* ZrO₂(1̄11) (monoclinic, hydroxylated, bridging OH at 4.5 nm⁻²), surface O atom (bonded to 2 Zr; accepting an H bond from N; 0.4 Å below the adsorbate-free surface's top heavy atom) beside reacted Hf(NEtMe)4 (turned into C12H33HfN4 (with H from the slab, on O and Zr)), 0.75 nm⁻² coverage: r2SCAN on r2SCAN+rVV10 geometries (remark: other products may be lower) ground-state QTAIM charge of O -1.25 e, Bader atomic charge q(O) in the core-hole final state, hole charge counted -0.78 e
* hydroxylated m-HfO₂(1̄11) slab with 2.3 singly coordinated and 2.3 bridge-bonded OH groups per nm² of surface, O atom (in C2H3O2; bonded to C, and to Hf of the surface; one of 2 alike) of reacted acetic acid (split into C2H3O2 (on Hf) and H (on O)), 0.76 nm⁻² coverage: r2SCAN on r2SCAN+rVV10 geometries (remark: other products may be lower) ground-state QTAIM charge of O -1.25 e, Bader atomic charge q(O) in the core-hole final state, hole charge counted -0.73 e, increase in the adsorbate's Bader electron population with the core hole (an overestimate of the charge transfer) 0.19
* beta-Ga2O3 [C2/m], interstitial N, charge +3: r²SCAN (remark: metastable, as the same atoms form a lower defect) atoms-in-molecules (AIM) charge of one oxygen atom 3.0 Å from the defect's center -1.30 e, mean Bader charge per atom for 2 Ga atoms lying 3.0 Å from the defect center 1.99 e, mean Bader charge per atom for 2 O atoms lying 3.4 Å from the defect center -1.29 e, mean Bader charge per atom for 2 O atoms lying 4.1 Å from the defect center -1.30 e, atoms-in-molecules (AIM) charge of one gallium atom 4.1 Å from the defect's center 1.96 e
* monoclinic HfO2(010) between TiN(001) electrodes with 3.7 more O per nm², O atom (bonded to 1 Ti at 1.93 Å and 2 Hf at 2.13 to 2.25 Å; 3.1 Å from the defect's centre; 2.1 Å into the monoclinic HfO2(010) from the electrode's outer plane) at O on N's site (in the electrode's outer plane) in a stack: r²SCAN (remark: one small model of the interface) ground-state QTAIM charge of O -1.30 e, number of extra electrons on the core-ionised atom in bands within approximately 1 eV of the Fermi level 0.00
* bare, unpassivated (100) MgO, surface O atom (bonded to 5 Mg, and to Al of the adsorbate; 0.2 Å above the adsorbate-free surface's top heavy atom) beside intact adsorbed AlMe3, 0.71 nm⁻² coverage: r2SCAN on r2SCAN+rVV10 geometries ground-state QTAIM charge of O -1.72 e, Bader atomic charge q(O) in the core-hole final state, hole charge counted -0.99 e
* bare, unpassivated (100) TiN, O atom (bonded to C, and to Ti of the surface) of intact adsorbed tBuCOOH, 0.86 nm⁻² coverage: r2SCAN on r2SCAN+rVV10 geometries (remark: at best metastable, as a reacted form is lower) ground-state QTAIM charge of O -1.24 e
* hydroxylated wurtzite ZnO(0001), with 5.6 bridging OH per nm², surface O atom (bonded to H and Zn, and to B of the adsorbate; 0.7 Å above the adsorbate-free surface's top heavy atom) beside reacted BCl3 (split into BCl (on O) and 2 × Cl (on Zn)), coverage 0.92 per nm²: r2SCAN on r2SCAN+rVV10 geometries (remark: the slab has an unscreened polarization field; other products may be lower) ground-state QTAIM charge of O -1.46 e, Bader atomic charge q(O) in the core-hole final state, hole charge counted -0.89 e
* one additional O atom incorporated in an amorphous TiSi matrix, in one cell, at the highest saddle of the easiest endless path, with nearby atoms Si 1.69, Ti 2.00, Ti 2.06 Å away: r²SCAN (remark: a learned potential made the glass) net Bader charge of the oxygen atom -1.52 e, partial atomic volume Ω_O (rough estimate) 10.0 Å^3, maximum atomic displacement in the host (occurring for Si) 0.76 Å
* alpha-quartz SiO₂ [P3₂21], (Hf_Si–F_O) defect complex, q = +1: r²SCAN atoms-in-molecules (AIM) charge of one oxygen atom 1.8 Å from the defect's center -1.41 e, mean Bader charge per atom for 2 O atoms lying 1.9 Å from the defect center -1.40 e, atoms-in-molecules (AIM) charge of one silicon atom 3.0 Å from the defect's center 3.24 e, atoms-in-molecules (AIM) charge of one silicon atom 3.2 Å from the defect's center 3.21 e, atoms-in-molecules (AIM) charge of one silicon atom 3.3 Å from the defect's center 3.22 e, atoms-in-molecules (AIM) charge of one oxygen atom 3.4 Å from the defect's center -1.61 e
* clean Ge(100)-p(2×2) with buckled dimers, O atom (bonded to H and C, and to Ge of the surface) of intact adsorbed iPrOH, 0.78 nm⁻² coverage: r2SCAN on r2SCAN+rVV10 geometries ground-state QTAIM charge of O -1.18 e, Bader atomic charge q(O) in the core-hole final state, hole charge counted -0.78 e, increase in the adsorbate's Bader electron population with the core hole (an overestimate of the charge transfer) 0.26
* Ir(111)-(2×2) with 0.25 ML of O in fcc sites, surface O atom (bonded to 3 Ir, and to Si of the adsorbate; 0.2 Å above the adsorbate-free surface's top heavy atom) beside intact adsorbed SiH2I2, 0.98 nm⁻² coverage: r2SCAN on r2SCAN+rVV10 geometries (remark: at best metastable, as a reacted form is lower) ground-state QTAIM charge of O -1.17 e, Bader atomic charge q(O) in the core-hole final state, hole charge counted -0.83 e
* cassiterite (SnO₂), (Nb_Sn–N_O) defect complex, q = 0: r²SCAN atoms-in-molecules (AIM) charge of one oxygen atom 2.2 Å from the defect's center -1.27 e, mean Bader charge per atom for 2 O atoms lying 2.3 Å from the defect center -1.27 e, atoms-in-molecules (AIM) charge of one oxygen atom 2.4 Å from the defect's center -1.26 e, atoms-in-molecules (AIM) charge of one tin atom 2.5 Å from the defect's center 2.52 e, atoms-in-molecules (AIM) charge of one tin atom 2.8 Å from the defect's center 2.52 e, mean Bader charge per atom for 3 O atoms lying 3.1 Å from the defect center -1.29 e
* clean α-Al₂O₃(0001) slab, surface O atom (bonded to 5 Al; 2.1 Å below the adsorbate-free surface's top heavy atom; one of 3 alike) beside reacted GeCl4 (split into Cl3Ge (on Al and O) and Cl (on Al)), 0.73 nm⁻² coverage: r2SCAN on r2SCAN+rVV10 geometries (remark: other products may be lower) ground-state QTAIM charge of O -1.70 e, Bader atomic charge q(O) in the core-hole final state, hole charge counted -0.99 e, range (max − min) of O 1s shifts over like atoms in the initial-state approximation 0.26 eV
* ZrSiO₄ [I4₁/amd], point defect Al_Si, charge -1, atom: O with 1 Al at 1.73 Å and 2 Zr at 2.04 to 2.20 Å, 1.7 Å from the defect: r²SCAN O Bader charge q (ground state) -1.42 e, change in O Bader charge relative to the perfect crystal 0.06 e
* InGaZnO₄ [P2/m], point defect Se_O, Ga and Zn ordered in rows, charge 0, on the O site with 1 Ga at 1.94 Å and 3 In at 2.21 to 2.23 Å, atom: O with 2 Ga at 1.90 to 1.92 Å and 2 Zn at 2.05 Å, 4.2 Å from the defect: r²SCAN O Bader charge q (ground state) -1.31 e, change in O Bader charge relative to the perfect crystal -0.01 e
* monoclinic ZrO2(010) between TiN(001) electrodes with 5.5 more O per nm², O atom (bonded to 1 Al at 1.85 Å and 3 Zr at 2.27 to 2.29 Å; bonded to the added Al; 4.4 Å into the monoclinic ZrO2(010) from the electrode's outer plane) at Al on Zr's site (3.4 Å into the monoclinic ZrO2(010) from the electrode's outer plane) in a stack: r²SCAN (remark: one small model of the interface; includes a wider rearrangement of the stack; atoms move off their sites) ground-state QTAIM charge of O -1.50 e, number of extra electrons on the core-ionised atom in bands within approximately 1 eV of the Fermi level 0.00